{"compound": "La2PSe", "space_group": "R-3m", "method": "r2SCAN+rVV10", "ΔH_f [eV per atom]": -2.1}
{"compound": "Cl4FeK", "space_group": "Pnna", "method": "r2SCAN + SOC", "magnetic anisotropy energy density [MJ/m³]": 0.035, "anisotropy energy E_ani [meV per magnetic atom]": 0.037}
{"compound": "C7H14AgF3O3S4Si", "space_group": "P21", "method": "r2SCAN+rVV10", "energy above the ground-state hull [meV atom⁻¹]": 321, "cohesive energy per atom [eV per atom]": 4.07, "ρ_calc [g/cc]": 2.09}
{"compound": "CeCl8Co2Cs", "space_group": "R-3", "method": "r2SCAN+U+rVV10 shifted to the HSE06 gap", "E_onset (direct absorption, α = 1/μm) [eV]": 5.89, "computed absorption onset relative to the band gap [eV]": 1.69, "E_onset (direct absorption, α = 10/μm) [eV]": 6.46, "direct optical absorption coefficient α at λ = 589 nm [per μm]": 0.00, "photovoltaic efficiency limit of a 0.5 μm film from direct optical transitions [%]": 0.0}
{"compound": "CoMnY2", "space_group": "R3m", "method": "r2SCAN+rVV10", "yttrium 4d density of states at the Fermi energy per eV per yttrium atom": 0.37, "manganese 3d density of states at the Fermi energy per eV per manganese atom": 0.52, "cobalt 3d density of states at the Fermi energy per eV per cobalt atom": 0.38}
{"compound": "BaBi2Pd", "space_group": "Cmcm", "method": "r2SCAN+rVV10", "reflectance at 450 nm [%]": 41, "reflectance at 550 nm [%]": 44, "reflectance at 633 nm [%]": 51, "reflectance at 650 nm [%]": 52}
{"compound": "CaP6Sr8", "space_group": "R-3", "method": "r2SCAN+rVV10", "ab-plane hole mass [mₑ]": 1.6, "hole eff. mass (c direction) [mₑ]": 0.22}
{"compound": "Au4In3Sn3", "space_group": "Cm", "method": "r²SCAN", "Bader volume averaged over Au sites [Å³]": 25.2, "Bader volume averaged over In sites [Å³]": 21.6, "Bader volume averaged over Sn sites [Å³]": 23.5}
{"compound": "Ni3Sb4Zr3", "space_group": "I-43d", "method": "r²SCAN", "E(VB) − E(VB−1) [eV]": 0.00}
{"compound": "Ge3La8PTe4", "space_group": "R-3m", "method": "r2SCAN+rVV10", "E_F-referenced center of mass of the occupied Te 5p partial DOS [eV]": -3.34}
{"compound": "Ga2Ti4Zn5", "space_group": "P2/m", "method": "r²SCAN", "average partial charge on titanium by Bader partitioning [e]": 1.05, "average partial charge on zinc by Bader partitioning [e]": -0.54, "average partial charge on gallium by Bader partitioning [e]": -0.76}
{"compound": "Sr7NbSi2N9", "space_group": "P21/m", "method": "r²SCAN", "number of electrons in occupied 4d states per Nb atom": 3.1, "barycentre of the filled part of the Nb 4d band referenced to the valence band edge E_v [eV]": -2.74, "number of electrons in occupied 3p states per Si atom": 1.1, "barycentre of the filled part of the Si 3p band referenced to the valence band edge E_v [eV]": -3.89, "number of electrons in occupied 2p states per N atom": 4.6, "barycentre of the filled part of the N 2p band referenced to the valence band edge E_v [eV]": -2.00}
{"compound": "CdKNaS4Sn", "space_group": "I-4", "method": "r2SCAN+rVV10", "m_e* in the ab plane [mₑ]": 0.31, "m_e*[001] [mₑ]": 0.35}
{"compound": "MoNb3Ta2", "space_group": "Cmmm", "method": "r²SCAN", "CIELAB lightness L*": 79, "colour parameter a*": 1, "CIELAB b* (+ yellow, − blue)": 0.00, "CIE 1976 a,b chroma": 1}
{"compound": "Ni2Rh2Ti3", "space_group": "C2/m", "method": "r²SCAN", "computed bandgap energy [eV]": 0.0}
{"compound": "Au6CuZn8", "space_group": "R-3", "method": "r²SCAN", "Drude plasma energy ħΩ_p [eV]": 6.63, "r.m.s. Fermi speed [×10⁵ m/s]": 9.66, "product of resistivity and mean free path [×10⁻¹⁶ Ω m²]": 11.5, "smallest principal plasma frequency [eV]": 6.50, "max. plasma freq. [eV]": 6.88, "ρλ product along the best axis [×10⁻¹⁶ Ω m²]": 10.7}